Computed values

compound	symmetry	system	method	remark	result
Nb1 Rh5 Si1	P4/mmm, No. 123	Au(Rh) center (11-fold site), 1/20 substitution	DFT-r2SCAN	-	cell parameter a 3.918 Å; length of lattice vector c 6.651 Å; mean distance between the dopant and its 11 nearest neighbours 2.736 Å; volume change per atom 0.836 %
Ir1 O4 Rb4	C2/m, No. 12	neutral O(i) center, 36-atom supercell, referenced to the pure elements	DFT-PBEsol	-	formation energy -0.65 eV
Au5Al	P-62m	-	MACE-MPA-0 (machine-learned potential)	-	ΔHf -0.14 eV atom⁻¹
Ba3 O5 V1	I4/mcm, No. 140	neutral Ba(i) center, 36-atom supercell, referenced to the pure elements	optPBE-vdW	doubtful: it includes the strain energy of another functional's geometry	formation energy 4.94 eV